First-principles data

Within DD-r²SCANH with spin-orbit coupling, O19 Sr4 Ta6 in I23 is found to have a computed energy gap of 4.77 eV.